Computed values

Calculations on Pd<sub>3</sub>V<sub>2</sub>S<sub>8</sub> (P-3m1, No. 164) with r2SCAN+rVV10 yield an rms vibrational amplitude of palladium along a single axis at T = 0 K of 0.042 angstrom, an rms vibrational amplitude of vanadium along a single axis at T = 0 K of 0.045 angstrom and an rms vibrational amplitude of sulfur along a single axis at T = 0 K of 0.057 angstrom.
With r2SCAN+rVV10, we obtain for AlGeSe3 (P-31m) an rms vibrational amplitude of aluminum along a single axis at T = 0 K of 0.056 angstrom, an rms vibrational amplitude of germanium along a single axis at T = 0 K of 0.041 angstrom and an rms vibrational amplitude of selenium along a single axis at T = 0 K of 0.043 angstrom.